formula	space group	case	theory	remark	calculated electronic band gap [eV]	lab value
Nb2IrNiSi2	R-3m, no. 166	-	vdW-DF-cx	-	0.0	-
HfTi2VSi4	Pmm2, no. 25	-	RPBE	-	0.0	-
Li3FeN2	Ibam, no. 72	at p = 12 GPa	LDA (VWN)	-	0.0	-
ordered Sn0.75Si0.25	P3m1, no. 156	under biaxial strain of -2% in the (0001) plane	PBE+D3(BJ)	-	0.0	-
GaBAs2	R3m, no. 160	-	HSE06@PBE	-	0.9	-
PbGeHf2O6	P4/mmm, no. 123	-	DFT-r2SCAN	-	2.3	-
MgZnO2	I41/amd	-0.5% uniaxial strain along [100]	HSE06@PBE	-	3.8	Mg0.5Zn0.5O (alloy): band gap = 4.5 eV (film)
Ti2VCu3	P3m1, no. 156	-	r²SCAN+SOC	-	0.0	-
ordered In0.75Ga0.25P0.5As0.5	Cm, no. 8	[010] axis strained uniaxially by +0.5%	DFT (LDA)	doubtful: the gap is so narrow that the bands may be crossed or inverted	0.1	-
Ca2SnGeF8	P4mm	on the lattice of Sr2SnGeF8	PBE0@PBE	-	5.8	-
Ti2VS4Se2	P3m1, no. 156	-3% biaxial (0001) strain at constant perpendicular cell length	DFT (LDA)	-	0.0	-
SrAl2ZrO6	I-42m, no. 121	fixed BaAl2ZrO6 cell	DFT-PBEsol	-	2.8	-